Relaxed structures from a DFT study of interstitial O near the interface of amorphous HfO2 on monolayer MoS2

They can include metastable forms and reference structures, such as a clean host or a free molecule. Learned potentials proposed many of the starting structures, and made any amorphous part.

A periodic cell (H8Hf46Mo16O97S32), relaxed in HSE06+D3(BJ):
199
Lattice="12.6898 0 0 0 10.9897 0 0 0 19.6023" pbc="T T T"
O 0.982 7.325 0.124
S 1.114 1.703 1.527
S 4.291 1.705 1.506
S 7.468 1.705 1.523
S 2.696 4.431 1.514
S 5.887 4.425 1.52
S 12.211 4.428 1.538
S 4.293 7.202 1.493
S 7.468 7.184 1.489
S 10.64 7.162 1.501
S 2.709 9.966 1.49
S 5.868 9.968 1.509
S 9.045 9.979 1.506
S 12.226 9.968 1.477
S 10.636 1.719 1.559
S 9.063 4.421 1.556
S 1.087 7.228 1.597
Mo 4.29 3.527 3.048
Mo 2.732 6.269 3.027
Mo 5.877 6.282 3.03
Mo 9.044 6.281 3.048
Mo 4.288 9.033 3.031
Mo 7.452 9.021 3.014
Mo 10.646 9.017 3.003
Mo 1.121 9.075 3.037
Mo 2.711 0.791 3.051
Mo 5.875 0.792 3.053
Mo 9.04 0.789 3.068
Mo 12.222 0.774 3.062
Mo 1.118 3.527 3.072
Mo 7.462 3.527 3.072
Mo 10.645 3.531 3.11
Mo 12.194 6.262 3.066
S 1.137 7.207 4.545
S 9.044 9.899 4.522
S 1.121 1.684 4.592
S 4.292 1.704 4.591
S 7.447 1.695 4.611
S 10.627 1.668 4.626
S 2.721 4.45 4.59
S 12.239 4.448 4.629
S 5.866 4.463 4.583
S 9.037 4.464 4.618
S 4.301 7.205 4.569
S 7.449 7.206 4.567
S 10.613 7.213 4.575
S 5.878 9.934 4.575
S 12.212 9.919 4.554
S 2.721 9.954 4.584
H 9.016 10.074 6.681
H 11.301 7.35 6.964
O 2.516 1.925 7.227
H 9.06 3.327 7.157
O 12.105 2.493 7.346
O 11.935 10.59 7.293
H 6.357 5.341 7.435
O 12.175 7.425 7.356
O 9.202 10.711 7.372
O 6.803 6.195 7.543
Hf 10.765 1.125 7.569
O 1.637 4.669 7.629
O 3.678 6.52 7.647
O 5.368 3.788 7.803
O 4.337 9.708 7.824
O 8.999 2.724 7.91
O 1.934 9.685 7.958
Hf 3.123 0.419 8.328
O 5.204 0.995 8.267
Hf 3.635 4.634 8.298
O 11.043 4.915 8.341
Hf 1.084 2.76 8.351
Hf 12.688 9.196 8.412
O 7.605 8.898 8.481
Hf 0.134 5.727 8.572
Hf 3.276 8.135 8.62
Hf 6.624 2.497 8.669
Hf 6.01 10.123 8.851
O 1.32 7.427 9.056
O 7.531 0.579 9.261
O 1.094 1.022 9.316
Hf 7.257 6.962 9.252
O 9.15 6.332 9.443
O 10.748 8.75 9.412
Hf 9.147 9.968 9.41
O 10.5 0.631 9.456
O 2.998 3.113 9.597
O 7.539 4.271 9.573
Hf 9.661 4.308 9.615
O 5.345 7.99 9.551
O 0.585 4.16 9.886
O 3.758 5.43 10.183
O 3.207 0.067 10.333
O 0.48 9.61 10.362
O 6.003 2.44 10.537
O 12.252 6.451 10.457
O 11.147 3.091 10.595
O 3.098 8.189 10.734
O 8.501 8.44 10.848
O 5.832 10.457 10.786
Hf 10.273 7.251 10.943
O 8.598 2.54 11.05
O 6.539 6.112 11.065
Hf 1.214 0.416 11.208
Hf 0.927 7.851 11.185
Hf 10.354 1.468 11.346
Hf 4.67 6.891 11.261
O 8.924 10.83 11.319
Hf 7.147 0.96 11.43
O 10.315 5.247 11.381
Hf 3.014 3.889 11.48
Hf 6.917 4.056 11.574
Hf 12.251 4.562 11.644
Hf 4.08 10.099 11.879
O 1.55 5.287 11.984
O 1.856 2.191 12.106
O 11.697 8.155 12.135
O 12.095 0.665 12.213
O 4.963 4.098 12.304
O 5.24 8.482 12.498
O 2.116 10.121 12.495
Hf 8.328 9.2 12.754
O 4.614 0.559 13.027
O 9.34 7.3 12.995
O 1.578 7.766 13.041
O 6.939 2.332 13.066
O 8.27 4.587 13.066
O 3.805 6.391 13.068
O 7.186 10.766 13.173
O 9.871 1.605 13.326
O 12.378 3.485 13.372
O 10.008 9.738 13.533
O 2.858 3.91 13.7
O 12.267 6.069 13.718
Hf 1.835 5.964 14.004
Hf 1.382 2.488 14.144
Hf 11.112 7.861 14.068
Hf 11.241 0.264 14.165
O 6.114 5.837 14.172
Hf 8.629 2.933 14.317
Hf 5.016 7.566 14.307
Hf 5.976 0.831 14.421
Hf 4.724 4.354 14.431
Hf 8.144 6.202 14.42
O 7.241 8.21 14.363
Hf 1.656 9.322 14.409
O 12.315 9.499 14.536
O 1.769 0.411 14.675
O 3.627 8.993 14.824
O 4.882 2.41 15.155
Hf 11.651 4.705 15.243
O 10.092 6.123 15.17
O 12.517 1.65 15.346
O 1.021 4.434 15.324
O 3.577 5.803 15.409
O 1.393 7.417 15.41
O 10.272 3.195 15.483
O 7.919 4.476 15.546
O 7.625 1.669 15.552
O 5.769 10.265 15.658
O 10.246 0.438 15.837
O 10.029 8.617 15.895
O 2.358 2.459 16.093
O 5.321 7.715 16.31
Hf 7.086 8.847 16.445
O 5.384 4.435 16.587
O 12.073 6.342 16.593
O 7.94 6.929 16.575
Hf 1.379 0.596 16.718
O 1.745 9.553 16.66
Hf 3.961 9.387 16.837
Hf 11.326 1.962 17.053
Hf 4.335 2.299 17.117
O 11.956 3.916 17.187
Hf 10.291 7.056 17.172
O 3.429 0.408 17.316
Hf 1.344 3.828 17.285
Hf 0.95 7.592 17.344
O 8.166 10.297 17.322
O 12.176 0.042 17.414
Hf 7.291 4.984 17.358
Hf 3.908 5.854 17.416
Hf 10.399 10.058 17.386
Hf 7.854 1.407 17.517
O 1.827 5.739 17.745
O 3.186 7.785 17.785
O 11.789 8.441 17.814
O 5.908 1.421 17.932
O 0.68 2.07 18.033
O 7.865 3.307 18.124
O 3.381 3.827 18.053
O 5.732 9.289 18.112
O 9.834 1.173 18.211
O 9.272 5.527 18.193
O 5.745 6.037 18.523
H 5.937 10.142 18.51
H 9.672 4.745 18.577
O 9.517 8.457 18.611
H 5.894 6.903 18.91
H 8.599 8.536 18.869

A periodic cell (H8Hf46Mo16O97S32, charge -1, net moment 1 μB), relaxed in HSE06+D3(BJ):
199
Lattice="12.6898 0 0 0 10.9897 0 0 0 19.6023" pbc="T T T"
S 5.941 4.079 1.55
S 1.198 6.819 1.542
S 7.533 6.833 1.548
S 2.783 9.587 1.546
S 12.3 9.583 1.532
S 1.187 1.332 1.561
S 4.352 1.336 1.558
S 7.532 1.338 1.553
S 10.714 1.345 1.585
S 2.766 4.073 1.57
S 9.132 4.082 1.567
S 12.298 4.078 1.557
S 4.345 6.838 1.566
S 10.698 6.821 1.553
S 5.94 9.585 1.572
S 9.115 9.602 1.578
Mo 2.77 0.42 3.101
Mo 5.942 0.424 3.098
Mo 9.111 0.433 3.105
Mo 12.301 0.408 3.101
Mo 1.187 3.16 3.11
Mo 4.361 3.165 3.096
Mo 7.531 3.171 3.086
Mo 10.716 3.181 3.113
Mo 2.774 5.911 3.096
Mo 5.945 5.916 3.083
Mo 9.114 5.92 3.093
Mo 12.298 5.917 3.081
Mo 1.196 8.654 3.069
Mo 4.358 8.666 3.098
Mo 7.521 8.659 3.09
Mo 10.721 8.656 3.073
S 1.181 1.321 4.638
S 4.358 1.335 4.636
S 7.519 1.348 4.636
S 10.702 1.337 4.639
S 2.785 4.082 4.639
S 5.949 4.09 4.62
S 9.112 4.095 4.634
S 12.302 4.107 4.636
S 1.196 6.832 4.622
S 4.365 6.829 4.626
S 7.525 6.834 4.623
S 10.703 6.831 4.614
S 2.766 9.569 4.627
S 5.944 9.579 4.64
S 9.123 9.554 4.594
S 12.31 9.55 4.6
H 9.042 10.124 6.689
H 11.271 7.453 6.96
H 9.029 3.409 7.116
O 2.496 2.055 7.202
O 11.914 10.694 7.244
O 12.076 2.589 7.327
O 12.15 7.551 7.334
O 9.175 10.797 7.36
Hf 10.736 1.216 7.545
H 6.327 5.446 7.471
O 1.621 4.799 7.6
O 6.752 6.313 7.563
O 3.645 6.657 7.66
O 5.353 3.913 7.808
O 4.319 9.838 7.818
O 8.973 2.822 7.884
O 1.915 9.824 7.945
Hf 3.109 0.556 8.314
O 5.192 1.122 8.254
Hf 1.056 2.892 8.321
Hf 3.62 4.761 8.292
O 11.03 5.053 8.29
Hf 12.664 9.319 8.386
O 7.588 9.012 8.495
Hf 0.122 5.86 8.553
Hf 3.252 8.275 8.628
Hf 6.615 2.613 8.668
Hf 5.995 10.246 8.846
O 1.288 7.571 9.04
O 7.518 0.695 9.252
O 1.09 1.158 9.291
Hf 7.247 7.081 9.26
O 10.488 0.733 9.438
O 9.143 6.473 9.425
O 10.736 8.867 9.405
Hf 9.133 10.074 9.42
O 2.977 3.235 9.571
O 7.536 4.395 9.554
Hf 9.657 4.449 9.575
O 5.324 8.124 9.554
O 0.552 4.293 9.843
O 3.772 5.539 10.177
O 3.197 0.186 10.317
O 0.452 9.76 10.329
O 12.232 6.579 10.444
O 5.985 2.562 10.529
O 11.12 3.22 10.56
O 3.075 8.303 10.735
O 5.809 10.595 10.773
O 8.495 8.555 10.874
O 8.569 2.65 11.039
Hf 10.261 7.371 10.979
O 6.532 6.237 11.057
Hf 1.205 0.543 11.178
Hf 0.864 8.007 11.175
Hf 10.334 1.597 11.319
O 10.281 5.359 11.344
Hf 4.659 7.016 11.26
O 8.911 10.948 11.318
Hf 7.132 1.074 11.437
Hf 3.041 3.984 11.468
Hf 6.916 4.179 11.559
Hf 12.24 4.703 11.631
Hf 4.073 10.218 11.873
O 1.58 5.353 11.958
O 1.867 2.298 12.081
O 11.671 8.311 12.133
O 12.085 0.787 12.174
O 4.973 4.25 12.295
O 5.263 8.62 12.47
O 2.096 10.231 12.461
Hf 8.334 9.309 12.791
O 4.603 0.665 13.031
O 9.333 7.404 13.032
O 1.506 7.873 13.018
O 6.903 2.439 13.057
O 8.246 4.691 13.051
O 3.798 6.585 13.081
O 7.177 10.879 13.175
O 9.857 1.708 13.29
O 12.352 3.548 13.32
O 12.155 6.092 13.46
O 10.013 9.849 13.553
O 2.898 4.001 13.677
Hf 1.907 6.086 13.959
Hf 11.253 0.37 14.113
Hf 1.39 2.607 14.109
Hf 11.131 7.931 14.143
O 6.08 5.976 14.163
Hf 8.585 3.031 14.285
Hf 5.06 7.748 14.311
Hf 5.963 0.904 14.448
Hf 4.754 4.444 14.447
Hf 8.111 6.308 14.443
O 7.221 8.341 14.392
Hf 1.672 9.447 14.375
O 12.33 9.613 14.538
O 1.744 0.558 14.64
O 3.665 9.207 14.776
Hf 11.625 4.801 15.033
O 4.861 2.494 15.162
O 1.002 4.605 15.23
O 10.013 6.112 15.191
O 12.505 1.807 15.315
O 10.254 3.303 15.405
O 3.567 5.832 15.407
O 1.645 7.546 15.355
O 7.588 1.785 15.547
O 7.819 4.521 15.517
O 5.794 10.346 15.69
O 10.234 0.581 15.769
O 12.061 6.925 15.916
O 9.959 8.696 15.895
O 2.314 2.613 16.073
O 5.26 7.836 16.334
O 7.811 6.953 16.491
O 5.34 4.518 16.604
Hf 7.116 8.918 16.561
O 1.705 9.71 16.604
Hf 1.309 0.755 16.682
Hf 3.931 9.533 16.827
Hf 11.27 2.172 16.987
O 11.9 4.237 17.041
Hf 4.281 2.46 17.114
Hf 1.29 4.024 17.214
Hf 10.408 7.089 17.188
Hf 0.87 7.729 17.205
O 3.368 0.558 17.302
Hf 7.249 5.089 17.342
Hf 10.315 10.219 17.285
O 8.137 10.509 17.255
O 12.112 0.242 17.373
Hf 3.867 6.022 17.396
Hf 7.788 1.567 17.517
O 1.764 5.928 17.702
O 3.133 7.954 17.811
O 11.794 8.758 17.755
O 5.838 1.571 17.944
O 0.559 2.308 17.966
O 3.299 4.005 18.029
O 9.792 1.38 18.139
O 5.696 9.446 18.13
O 7.82 3.439 18.175
O 9.22 5.644 18.17
O 9.227 8.489 18.3
O 5.704 6.114 18.524
O 12.019 6.811 18.491
H 5.896 10.317 18.493
H 9.598 4.885 18.616
H 5.871 6.934 18.993
H 9.149 8.381 19.248

A periodic cell (H8Hf46Mo16O97S32, charge -1, net moment 1 μB), relaxed in HSE06+D3(BJ):
199
Lattice="12.6898 0 0 0 10.9897 0 0 0 19.6023" pbc="T T T"
S 1.091 1.257 1.528
S 4.265 1.26 1.526
S 7.432 1.265 1.536
S 10.608 1.268 1.547
S 2.67 3.995 1.526
S 5.848 4.004 1.518
S 9.025 4.008 1.526
S 12.2 4.002 1.516
S 1.095 6.761 1.504
S 4.254 6.766 1.523
S 7.442 6.768 1.526
S 10.611 6.757 1.505
S 2.687 9.516 1.518
S 5.849 9.508 1.547
S 12.203 9.517 1.511
S 9.014 9.514 1.562
Mo 2.677 5.838 3.046
Mo 5.85 5.84 3.048
Mo 12.203 5.844 3.041
Mo 1.098 8.589 3.044
Mo 10.626 8.584 3.049
Mo 2.675 0.349 3.068
Mo 5.848 0.348 3.076
Mo 12.205 0.341 3.07
Mo 9.014 0.357 3.079
Mo 1.091 3.088 3.069
Mo 4.265 3.093 3.06
Mo 7.434 3.099 3.062
Mo 10.616 3.11 3.07
Mo 9.025 5.845 3.051
Mo 4.262 8.592 3.067
Mo 7.425 8.584 3.076
S 1.09 1.255 4.606
S 4.261 1.266 4.605
S 7.424 1.274 4.614
S 10.613 1.274 4.608
S 2.686 4.015 4.596
S 5.847 4.019 4.59
S 9.021 4.026 4.599
S 12.205 4.035 4.593
S 4.264 6.749 4.584
S 7.434 6.748 4.592
S 1.102 6.755 4.581
S 10.616 6.754 4.582
S 2.672 9.5 4.6
S 5.842 9.502 4.62
S 9.029 9.483 4.58
S 12.212 9.487 4.579
H 9.033 10.16 6.689
H 11.304 7.454 7.028
O 2.485 2.007 7.182
H 9.101 3.451 7.159
O 12.137 2.601 7.324
O 11.994 10.696 7.277
O 12.192 7.54 7.383
O 9.238 10.82 7.354
Hf 10.808 1.217 7.54
H 6.388 5.492 7.499
O 1.652 4.814 7.61
O 6.769 6.378 7.6
O 3.681 6.727 7.581
O 5.404 3.958 7.785
O 9.033 2.857 7.919
O 4.358 9.856 7.866
O 1.967 9.819 8.012
Hf 3.675 4.843 8.235
Hf 3.139 0.555 8.345
O 5.215 1.152 8.272
Hf 1.124 2.896 8.314
O 11.116 5.015 8.409
Hf 0.031 9.32 8.445
O 7.601 9.079 8.497
Hf 0.178 5.875 8.591
Hf 6.643 2.643 8.674
Hf 3.327 8.268 8.692
Hf 6.016 10.299 8.907
O 1.352 7.565 9.076
O 7.558 0.743 9.257
O 1.128 1.192 9.332
Hf 7.26 7.163 9.292
O 10.549 0.759 9.44
O 10.755 8.906 9.416
Hf 9.152 10.129 9.424
O 3.075 3.28 9.499
O 9.155 6.471 9.463
O 7.541 4.42 9.565
O 5.34 8.164 9.614
Hf 9.665 4.444 9.659
O 0.767 4.321 9.982
O 3.692 5.693 10.083
O 3.239 0.225 10.351
O 12.232 6.612 10.438
O 0.515 9.747 10.386
O 6.011 2.597 10.534
O 11.228 3.255 10.598
O 3.108 8.316 10.826
O 5.87 10.682 10.838
O 8.508 8.618 10.863
O 8.68 2.714 11.009
Hf 10.275 7.419 10.965
O 6.558 6.317 11.059
Hf 1.238 0.557 11.22
Hf 0.946 7.957 11.216
O 8.952 0.012 11.326
Hf 10.417 1.617 11.314
Hf 2.866 4.122 11.335
O 10.329 5.396 11.409
Hf 4.659 6.97 11.381
Hf 7.189 1.164 11.491
Hf 6.851 4.253 11.532
Hf 12.263 4.762 11.654
O 1.558 5.658 11.936
Hf 4.128 10.279 11.917
O 1.886 2.358 12.064
O 4.874 4.535 12.134
O 11.699 8.334 12.139
O 12.129 0.813 12.257
O 5.309 8.668 12.465
O 2.162 10.347 12.542
Hf 8.347 9.406 12.794
O 6.925 2.582 12.989
O 8.22 4.827 12.964
O 9.372 7.495 12.993
O 1.537 8.01 13.079
O 4.689 0.596 13.197
O 7.255 0.011 13.253
O 9.883 1.74 13.267
O 12.465 3.65 13.323
O 3.82 6.693 13.256
O 2.828 4.153 13.559
O 12.264 6.228 13.648
O 10.022 9.935 13.593
Hf 1.842 6.191 14.003
Hf 1.46 2.678 14.113
O 6.083 6.135 14.149
Hf 11.124 8.026 14.096
Hf 11.214 0.489 14.198
Hf 8.661 3.166 14.173
Hf 4.666 4.686 14.368
Hf 8.129 6.358 14.374
Hf 5.168 7.993 14.371
O 7.334 8.38 14.394
Hf 1.632 9.553 14.423
O 12.292 9.73 14.602
O 1.843 0.615 14.722
Hf 6.031 0.929 14.65
O 4.887 2.679 14.941
O 3.529 9.082 14.909
O 10.069 6.22 15.111
Hf 11.686 4.871 15.164
O 12.581 1.834 15.331
O 10.355 3.389 15.274
O 1.055 4.608 15.275
O 7.819 1.828 15.364
O 1.299 7.617 15.403
O 7.884 4.564 15.477
O 3.371 5.839 15.509
O 5.727 10.028 15.463
O 10.078 8.673 15.873
O 10.289 0.705 15.977
O 2.474 2.684 16.062
O 5.316 4.641 16.447
O 7.905 6.959 16.426
O 5.262 7.747 16.434
O 12.002 6.552 16.511
Hf 7.129 8.856 16.604
O 1.661 9.745 16.697
Hf 1.45 0.792 16.755
Hf 4.441 2.641 16.906
Hf 3.932 9.555 16.876
O 8.142 10.538 16.855
O 5.938 1.275 16.958
Hf 11.441 2.198 17.023
O 12.046 4.125 17.089
Hf 10.115 6.989 17.148
Hf 1.426 4.073 17.244
O 3.432 0.587 17.319
Hf 7.979 1.585 17.344
Hf 0.841 7.755 17.285
Hf 10.435 10.088 17.329
Hf 7.312 5.038 17.351
Hf 3.924 6.1 17.417
O 12.125 0.258 17.573
O 1.718 5.991 17.865
O 3.112 7.999 17.852
O 0.757 2.309 17.995
O 9.701 2.735 17.974
O 3.423 4.091 18.03
O 9.205 5.414 18.032
O 11.647 8.48 18.006
O 7.126 3.253 18.122
H 9.591 3.714 18.086
O 5.731 9.605 18.087
O 8.914 8.491 18.181
H 5.914 10.546 18.212
O 5.796 6.061 18.511
O 9.188 0.267 18.567
H 6.008 6.75 19.143
H 8.821 8.671 19.121

A periodic cell (H8Hf46Mo16O97S32, charge -2), relaxed in HSE06+D3(BJ):
199
Lattice="12.6898 0 0 0 10.9897 0 0 0 19.6023" pbc="T T T"
S 1.108 1.298 1.52
S 4.281 1.302 1.513
S 7.454 1.304 1.516
S 10.631 1.313 1.534
S 2.686 4.036 1.52
S 5.865 4.043 1.509
S 9.045 4.044 1.514
S 12.217 4.039 1.51
S 1.113 6.798 1.495
S 4.272 6.803 1.516
S 7.458 6.804 1.512
S 10.627 6.792 1.491
S 5.865 9.546 1.527
S 2.704 9.556 1.506
S 9.033 9.557 1.539
S 12.221 9.56 1.495
Mo 7.452 3.137 3.05
Mo 2.695 5.877 3.041
Mo 5.868 5.879 3.04
Mo 9.041 5.883 3.039
Mo 12.219 5.883 3.032
Mo 1.115 8.629 3.032
Mo 10.643 8.623 3.029
Mo 2.693 0.388 3.058
Mo 5.867 0.387 3.057
Mo 9.036 0.397 3.06
Mo 12.221 0.382 3.061
Mo 1.109 3.127 3.064
Mo 4.282 3.133 3.052
Mo 10.633 3.147 3.066
Mo 4.28 8.631 3.054
Mo 7.444 8.624 3.058
S 1.108 1.292 4.599
S 4.282 1.303 4.593
S 7.444 1.31 4.597
S 10.627 1.309 4.601
S 2.704 4.053 4.591
S 5.867 4.056 4.582
S 9.035 4.064 4.59
S 12.222 4.074 4.588
S 1.117 6.797 4.573
S 4.282 6.791 4.577
S 7.453 6.791 4.58
S 10.63 6.796 4.566
S 2.69 9.539 4.588
S 5.863 9.543 4.602
S 9.047 9.524 4.56
S 12.226 9.524 4.564
H 9.036 10.146 6.692
H 11.255 7.467 7.034
O 2.49 2.026 7.201
H 9.088 3.448 7.169
O 12.119 2.598 7.332
O 11.972 10.695 7.266
O 12.151 7.549 7.368
O 9.222 10.812 7.356
H 6.371 5.49 7.518
Hf 10.788 1.215 7.551
O 1.644 4.813 7.612
O 6.763 6.372 7.61
O 3.676 6.707 7.626
O 5.387 3.945 7.814
O 9.014 2.84 7.916
O 4.344 9.867 7.86
O 1.946 9.835 8.002
O 5.207 1.151 8.292
Hf 1.103 2.901 8.333
Hf 3.659 4.819 8.281
Hf 3.131 0.568 8.36
O 11.061 5.03 8.38
Hf 0.007 9.318 8.438
O 7.588 9.066 8.51
Hf 0.142 5.864 8.582
Hf 6.644 2.633 8.697
Hf 3.295 8.287 8.672
Hf 6.002 10.289 8.922
O 1.318 7.57 9.042
O 7.55 0.726 9.259
O 1.117 1.186 9.339
Hf 7.25 7.147 9.313
O 10.539 0.745 9.445
O 10.746 8.901 9.421
Hf 9.135 10.119 9.436
O 3.034 3.269 9.541
O 9.14 6.473 9.485
O 7.535 4.421 9.576
O 5.33 8.185 9.613
Hf 9.658 4.441 9.669
O 0.663 4.318 9.917
O 3.74 5.634 10.142
O 3.243 0.232 10.366
O 12.234 6.606 10.442
O 0.504 9.748 10.378
O 6.011 2.582 10.549
O 11.201 3.241 10.605
O 3.07 8.299 10.775
O 8.498 8.609 10.878
O 5.874 10.67 10.855
O 8.668 2.697 10.999
Hf 10.273 7.411 10.983
O 6.518 6.308 11.074
Hf 1.236 0.552 11.227
Hf 0.926 7.965 11.204
O 8.94 0.003 11.334
Hf 10.406 1.601 11.327
Hf 2.967 4.076 11.419
O 10.334 5.39 11.408
Hf 4.635 7.034 11.359
Hf 7.183 1.157 11.526
Hf 6.868 4.237 11.561
Hf 12.272 4.736 11.659
O 1.575 5.557 11.942
Hf 4.144 10.34 11.971
O 1.913 2.328 12.084
O 11.701 8.331 12.14
O 4.91 4.393 12.211
O 12.13 0.807 12.258
O 5.245 8.688 12.496
O 2.162 10.322 12.539
Hf 8.352 9.391 12.817
O 6.965 2.581 12.998
O 8.233 4.825 12.975
O 9.38 7.487 13.001
O 1.542 7.97 13.059
O 4.749 0.65 13.211
O 3.817 6.641 13.204
O 9.878 1.728 13.273
O 12.477 3.612 13.317
O 7.272 10.986 13.284
O 2.851 4.105 13.61
O 12.265 6.195 13.639
O 10.03 9.929 13.593
Hf 1.847 6.158 13.999
Hf 1.459 2.647 14.133
Hf 11.121 8.013 14.115
Hf 11.213 0.486 14.214
Hf 8.666 3.162 14.207
O 6.073 6.086 14.167
Hf 4.692 4.614 14.411
Hf 8.125 6.354 14.394
Hf 5.133 7.926 14.389
O 7.292 8.346 14.357
Hf 1.615 9.521 14.417
O 12.29 9.725 14.585
O 1.844 0.58 14.722
Hf 6.094 0.864 14.741
O 3.477 8.989 14.913
O 4.929 2.61 15.01
O 10.075 6.206 15.11
Hf 11.691 4.861 15.185
O 10.374 3.384 15.273
O 1.063 4.588 15.28
O 12.591 1.82 15.352
O 7.804 1.875 15.411
O 1.238 7.583 15.391
O 5.624 9.971 15.439
O 7.888 4.568 15.488
O 3.392 5.843 15.493
O 10.1 8.649 15.861
O 10.285 0.735 15.978
O 2.486 2.651 16.075
O 7.907 6.958 16.421
O 5.223 7.702 16.448
O 5.313 4.608 16.469
O 11.981 6.514 16.548
O 8.089 10.521 16.523
Hf 7.124 8.879 16.584
O 1.652 9.706 16.691
Hf 1.435 0.758 16.759
Hf 3.91 9.51 16.873
O 5.958 1.188 17.038
Hf 4.462 2.575 16.957
Hf 11.442 2.173 17.063
O 12.068 4.094 17.1
Hf 10.096 7.013 17.156
O 3.424 0.553 17.331
Hf 1.44 4.035 17.251
Hf 0.806 7.729 17.288
Hf 8.063 1.467 17.401
Hf 7.315 4.991 17.367
Hf 3.926 6.085 17.414
Hf 10.373 10.133 17.358
O 12.154 0.228 17.538
O 1.716 5.965 17.849
O 3.101 7.972 17.885
O 0.773 2.279 18.023
O 9.712 2.781 17.953
H 9.591 3.76 18.031
O 3.431 4.059 18.045
O 11.608 8.45 18.034
O 5.728 9.669 18.046
H 5.855 10.641 17.987
O 7.144 3.199 18.109
O 9.188 5.434 18.058
O 8.841 8.543 18.154
O 5.794 6.032 18.529
O 9.328 0.31 18.564
H 6.028 6.777 19.084
H 8.761 8.801 19.077
